{"formula": "MoGeSi", "sg": "Fdd2", "case": "(010) surface, 4.4 Å film", "xc": "r²SCAN", "work function [eV]": 4.34}
{"formula": "Mg2Zr3O8", "sg": "P63mc", "case": "neutral Mg-on-Zr antisite, 26-atom cell, from the pure elements", "xc": "rSCAN", "remark": "doubtful: it includes the strain energy of another functional's geometry", "formation energy [eV]": 7.07}